Computed values

Within r2SCAN ΔSCF on r2SCAN+rVV10 geometries, a surface Zr atom (bonded to 6 O, and to Cl of the adsorbate; 1.1 Å below the adsorbate-free surface's top heavy atom; one of 2 alike) beside intact adsorbed TaCl5 on bare monoclinic ZrO2(-111) (coverage 0.75 per nm²) (remark: its lab check passed, but had no case like this; its calibration, in a metal, may not carry over; less sure for a transition metal in a compound) is found to have a Zr 3d5/2 BE (vs. E_vac of the adsorbate-free surface, one-point calibration to experiment) of 186.81 eV.